DFT results

Calculations on Ta4GeSi7 (space group Pmm2) (same cell size and shape as W4GeSi7) with SCAN yield a density of states within about 0.4 eV of the Fermi level of 0.263 states/eV per atom.
With HSE, we obtain for FeBe3 (space group P4/mmm) ([110] axis strained uniaxially by +1.6%) (remark: not the ground state; doubtful: it relaxed to a cell whose proportions differ from the given one's by over 8%) a density of states within about 0.4 eV of the Fermi level of 0.221 states/eV per atom, a highest zone-centre vibration of the computed cell of 588.7 cm⁻¹, a largest spin moment on one atom of 2.407 μB, an energy relative to the unstrained cell of 1.126 meV/atom and a uniaxial stress, positive in tension of 1.421 GPa.
Calculations on ZrTa2Rh9 (space group P-3m1) (+2% uniaxial strain along [11-20], other dimensions held) with r²SCAN yield a density of states within about 0.4 eV of the Fermi level of 0.658 states/eV per atom, an energy relative to the unstrained cell of 8.426 meV/atom and a uniaxial stress, positive in tension of 8.890 GPa.
Calculations on CaLaAl2Si2 (space group C2/m) with vdW-DF3-opt2 yield a density of states within about 0.4 eV of the Fermi level of 0.458 states/eV per atom.
Calculations on TaFeCoSi (space group F-43m) with HSE yield a density of states within about 0.4 eV of the Fermi level of 0.137 states/eV per atom, a spin polarisation near the Fermi level of 62.35 % and a largest spin moment on one atom of 1.383 μB.
With GFN1-xTB (tight binding), we obtain for Nb3MoS8 (space group R3m) (-3% biaxial strain in the (0001) plane) (remark: doubtful: it relaxed to a cell whose proportions differ from the given one's by over 8%) a density of states within about 0.4 eV of the Fermi level of 0.815 states/eV per atom, an energy relative to the unstrained cell of 16.13 meV/atom and a mean in-plane stress, positive in tension of -5.589 GPa.
Calculations on FeRh4 (space group I4/m) with DFT-LDA (remark: not the ground state) yield a density of states within about 0.4 eV of the Fermi level of 1.378 states/eV per atom, a spin polarisation near the Fermi level of 4.91 % and a largest spin moment on one atom of 2.601 μB.
Calculations on ScVF6 (space group Fm-3m) with OFR2 yield a density of states within about 0.4 eV of the Fermi level of 0.493 states/eV per atom, a spin polarisation near the Fermi level of 100 % and a largest spin moment on one atom of 1.837 μB.
With HSE, we obtain for Nb2Ag (space group C2/m) a density of states within about 0.4 eV of the Fermi level of 0.508 states/eV per atom and a highest zone-centre vibration of the computed cell of 253.5 cm⁻¹.
Calculations on NbPd2 (space group Fmmm) with HSE yield a density of states within about 0.4 eV of the Fermi level of 0.412 states/eV per atom.
With HSE, we obtain for PtAg5 (space group P2/m) a density of states within about 0.4 eV of the Fermi level of 0.221 states/eV per atom.
With HSE06+D3(BJ), we obtain for V2Se3Te (space group P-6m2) (same cell size and shape as Mo2Se3Te) a density of states within about 0.4 eV of the Fermi level of 0.154 states/eV per atom, a spin polarisation near the Fermi level of -20.07 % and a largest spin moment on one atom of 1.222 μB.
Calculations on Sc9Ni2Pd (space group Immm) with BEEF-vdW yield a density of states within about 0.4 eV of the Fermi level of 1.131 states/eV per atom and an energy of mixing from Sc3Ni and Sc3Pd in the Immm structure of 4.323 meV/atom.
With r2SCAN+D3(BJ), we obtain for TiMo3S5Te3 (space group P3m1) a density of states within about 0.4 eV of the Fermi level of 0.251 states/eV per atom.
Calculations on FeCN2 (iron cyanamide) (space group R-3m) with r²SCAN (remark: doubtful: the run may have ended in a false, metastable or unconverged electronic or spin state) yield a density of states within about 0.4 eV of the Fermi level of 0.414 states/eV per atom and a highest zone-centre vibration of the computed cell of 2042 cm⁻¹.
Calculations on AlB2P3 (space group P3m1) (at a pressure of 5 GPa) with DFT-LDA yield a density of states within about 0.4 eV of the Fermi level of 0.145 states/eV per atom.